Calculated properties

With DFT-PBEsol, we obtain for a (001) film of Mn3P (about 9 Å thick, with Cr for the outermost Mn) (remark: doubtful) a net magnetization of 0.57 μ_B/atom.
Calculations on a (0 1 0) slab of HgZn₂Se₃ [Cc] (film thickness 6.2 Å) with DFT-r2SCAN yield an ionization potential of 5.77 eV.
With DFT-HSE06, we obtain for the neutral Ir vacancy (VIr) (14-fold site) in Ir₃RhIn₄ [I4/mmm] (pure-element reservoirs, 32-atom supercell) (remark: doubtful: it includes the strain energy of another functional's geometry) a formation energy E_f of 0.03 eV.
With BLYP, we obtain for the (010) surface of LaZn2GaGe [Imm2] (8.6 Å film) a work function Φ of 3.23 eV.
With DFT-r2SCAN, we obtain for Sc5Ir4In [P4/mmm] a cell volume per atom of 18.0 Å3/atom.
With WC, we obtain for Cd₆Zn₂S₂AsSe₅ [Pm] (near configuration) (remark: doubtful: it includes the strain energy of another functional's geometry) a pairwise interaction energy ΔE_int (positive = repulsive) of -0.285 eV.
Calculations on a neutral P interstitial (Pᵢ) in Ga₆Al₂P₅As₃ [Pm] (pure-element reservoirs, 32-atom supercell) with DFT-HSE06 (remark: doubtful: it includes the strain energy of another functional's geometry) yield a formation energy E_f of 3.35 eV.
With DFT (LDA), we obtain for Ga incorporated on the Si sublattice (GaSi) (site 4 of 6) in Si₂CGe [Cm] (dopant: Ga, 16.7%) a density of electronic states g(E) within roughly 0.4 eV on either side of the Fermi level of 0.140 states/eV per atom.
With r²SCAN+D3(BJ), we obtain for the (100) surface of ScSbTe [I4/mmm] (4.1 Å film) a surface energy of 0.44 J/m^2.
With DFT-PBEsol, we obtain for a neutral Cr vacancy in Nb2Cr3Si [P63/mmc] (36-atom cell) a density of electronic states g(E) within roughly 0.4 eV on either side of the Fermi level of 0.727 states/eV per atom.
Calculations on Sr incorporated on the Mo sublattice (SrMo) in MoP [P3m1] (sublattice concentration 1/18) with DFT-r2SCAN yield a length of lattice vector a of 3.280 Å, a c-axis lattice parameter of 3.205 Å, an average of the 6 shortest interatomic distances from the doping site of 2.659 Å and a relative change in mean atomic volume of 3.553 %.
Calculations on the (101) surface of Ta2Ge [I4/mcm] (8.0 Å film) with DFT-r2SCAN yield a density of electronic states g(E) within roughly 0.2 eV on either side of the Fermi level of 0.693 states/eV per atom.
Calculations on P substituting for Te (site 1 of 3) in Pt3PdTe8 [C2/m] (1 in 24) with DFT-r2SCAN yield a length of lattice vector a of 10.86 Å, a cell parameter along the b axis of 8.064 Å, a c-axis lattice parameter of 8.864 Å, an average of the 3 shortest interatomic distances from the doping site of 2.446 Å and a relative change in mean atomic volume of -0.564 %.
With DFT-HSE06, we obtain for Al substituting for B (site 3 of 4) in Ga2B4As3Sb3 [P3m1] (1 in 12) a calculated largest spacing between adjacent energy levels near the Fermi level of 0.764 eV and a calculated energy gap between occupied and unoccupied states of 0.764 eV.
With DFT-PBEsol, we obtain for a (1 0 1) slab of gamma-CuTi-type TiAg (film thickness 8.1 Å) a work function Φ of 4.24 eV.
Calculations on I incorporated on the S sublattice (IS) in Sc₄PSe₂S [P2/m] (sublattice concentration 1/4) with optB88-vdW yield a density of electronic states g(E) within roughly 0.4 eV on either side of the Fermi level of 0.514 states/eV per atom.
Calculations on a (1 0 0) slab of Mn₃B₄ [Immm] (film thickness 5.8 Å) with DFT-PBEsol yield a work function Φ of 4.87 eV.
Calculations on MgZnHg₂STe₃ [Pm] with DFT-PBEsol yield a S-wave velocity of the polycrystalline material of 1.558 km/s and a θD^el of 167.9 K.
Calculations on Cd₂HgS₂Se [Cmc2₁] with DFT-PBEsol (remark: without LO-TO splitting) yield a highest optical phonon frequency at Γ of 284 cm⁻¹.
With rev-vdW-DF2, we obtain for a 2D slab of ordered GeSe₀.₅Te₀.₅ [R3m] (3 layers thick) a cleavage energy of 0.60 J/m^2.
With r²SCAN+SOC, we obtain for Au incorporated on the Zn sublattice (AuZn) (site 2 of 2) in Ti₁₂AgZn₃ [P4/mmm] (sublattice concentration 1/6) (remark: doubtful: it includes the strain energy of another functional's geometry) a substitutional energy of -0.69 eV.
Calculations on ZrRhCuIn [F4̄3m] with PET-OMAD-S (machine-learned potential) yield a B0 of 149 GPa.
With BEEF-vdW, we obtain for Ga incorporated on the Al sublattice (GaAl) in SrNiAl₂ [R3̄m] (sublattice concentration 1/16) (remark: doubtful: it includes the strain energy of another functional's geometry) a substitutional energy of -0.13 eV.
Calculations on Hg incorporated on the Tl sublattice (HgTl) (6-fold site) in Nb₂Tl₅S₄Cl₉ [Immm] (sublattice concentration 1/10) with DFT-HSE06 (remark: doubtful: it includes the strain energy of another functional's geometry) yield a substitutional energy of 2.15 eV.
Calculations on the neutral Zn vacancy (VZn) in ordered Mg₀.₈₇₅Zn₀.₁₂₅ [P3m1] (supercell size: 72 atoms) with DFT-HSE06 yield a density of electronic states g(E) within roughly 0.4 eV on either side of the Fermi level of 0.305 states/eV per atom.
With DFT-PBEsol, we obtain for a (112̄0) slab of HfPdNiAl [P6̄m2] (film thickness 4.1 Å) a surface energy of 2.01 J/m^2.
With DFT-HSE06, we obtain for NbRhCoGa [F4̄3m] (remark: doubtful: it includes the strain energy of another functional's geometry) a formation enthalpy of -0.71 eV/atom.
With PET-OMat-S (machine-learned potential), we obtain for Sc4Ir2In [C2/m] a cell volume per atom of 20.2 Å3/atom.
With DFT (LDA), we obtain for the neutral N vacancy (VN) in Ca₂NI [P6₃/mmc] (supercell size: 32 atoms) a calculated largest spacing between adjacent energy levels near the Fermi level of 1.049 eV and a calculated energy gap between occupied and unoccupied states of 0.000 eV.
With PBEsol+D3(BJ), we obtain for K incorporated on the Sr sublattice (KSr) (8-fold site) in beta-Sr₂SiO₄ [P2₁/c] (sublattice concentration 1/8) (remark: doubtful: it includes the strain energy of another functional's geometry) a substitutional energy of 5.08 eV.
With DFT-HSE06, we obtain for the (100) surface of Ir8Cu [I4/mmm] (8.1 Å film) a calculated band gap Eg of 0.00 eV.
With DFT-HSE06, we obtain for P incorporated on the S sublattice (PS) in AgHgSBr [Pmma] (sublattice concentration 1/8) a calculated largest spacing between adjacent energy levels near the Fermi level of 1.804 eV and a calculated energy gap between occupied and unoccupied states of 0.000 eV.